According to r2SCAN meta-GGA, Li₃Mn₃Sb₂ (Cm) has a ρ of 5.25 g cm⁻³, an E_hull (compound itself excluded from the hull) of 167 meV/atom, a crystal binding energy relative to isolated atoms of 2.75 eV atom⁻¹ and a total density of states (TDOS) at EF of 0.31 per eV per atom.

At the r2SCAN+U level, PbCu2MoO6 (Pbca) shows a ρ of 6.26 g cm⁻³ and an E_hull (compound itself excluded from the hull) of 104 meV/atom.